First-principles data

## Ba2Ag2ZrSe4S (space group Cm, monoclinic)
HSE06 results
mean distance from the Ba site to its 7 nearest neighbours: 3.289 Å